DFT results

crystal; symmetry; theory; cell volume per atom [Å3/atom]
MgNi2Al; P6_3/mmc; mBEEF; 13.7